First-principles data

| crystal | space group | theory | near-Fermi-level density of states (DOS, window half-width ≈ 0.4 eV) [states/eV per atom] |
|---|---|---|---|
| triclinic C14H12N2Se4 | P-1, triclinic | HSE06+D3(BJ) | 0.069 |